Simulation summary

## digallium tetraiodide in C2/m
TM results
remark: doubtful: it includes the strain energy of another functional's geometry
formation energy: -0.63 eV/atom

## Zn5Mg2STe6 in R3m
DFT (r2SCAN) results
formation energy: -0.72 eV/atom

## Cd5S2Se2Te in R3m
vdW-DF-C09 results
formation energy: -0.54 eV/atom

## In2Sc2O in R-3m
hybrid DFT (HSE06) results
remark: doubtful: it includes the strain energy of another functional's geometry
formation energy: -1.36 eV/atom

## Bi2CaSO3 in Cm
SevenNet-0 (machine-learned potential) results
formation energy: -1.50 eV/atom

## Ga4InAs4Sb in R3m
DFT (r2SCAN) results
formation energy: -0.34 eV/atom

## Pd6MgSc in P4/mmm
DFT (LDA) results
formation energy: -0.68 eV/atom

## MgGd3O in R-3m
DFT (r2SCAN) results
formation energy: -1.24 eV/atom

## GaInN2 in P2/m
DFT-PBEsol results
formation energy: 0.07 eV/atom

## HfPdNiAl in F-43m
DFT (r2SCAN) results
formation energy: -0.70 eV/atom

## InAsS3Se in P1
SevenNet-l3i5 (machine-learned potential) results
formation energy: -0.20 eV/atom

## Li2Cd2PSb in R3m
AM05 results
formation energy: -0.35 eV/atom

## Ba2CdTe2F2 in P-4m2
DFT-PBEsol results
formation energy: -2.31 eV/atom

## ScCuSe2 in Pnma
r2SCAN+D3(BJ)-ATM results
remark: doubtful: it includes the strain energy of another functional's geometry
formation energy: -1.30 eV/atom

## Cu2PbTe3 in Imm2
hybrid DFT (HSE06) results
formation energy: -0.18 eV/atom

## Ni3Sn in P63/mmc
SCAN+rVV10 results
remark: doubtful: it includes the strain energy of another functional's geometry
formation energy: -0.14 eV/atom
measured: formation enthalpy -97.3 kJ/mol (298 K)

## Pd2B in P63/mmc
DFT-PBEsol results
formation energy: -0.17 eV/atom

## Al4SnSb2Te in I-42m
hybrid DFT (HSE06) results
formation energy: -0.23 eV/atom

## Zn2CdCu3Te6 in P3m1
DFT-PBEsol results
formation energy: -0.14 eV/atom

## PtCoGe in F-43m
DFT (LDA) results
formation energy: -0.09 eV/atom

## GePbSi2C3Sn in Cm
DFT (r2SCAN) results
formation energy: 0.59 eV/atom

## Sn4SiGe3 in R3m
PET-OMAD-S (machine-learned potential) results
formation energy: 0.09 eV/atom

## Hg3SeTe2 in Pmm2
PET-MAD-S 1.6 (machine-learned potential) results
formation energy: -0.22 eV/atom

## PbNaSeI in R3m
rMS-RPBEl results
formation energy: -0.84 eV/atom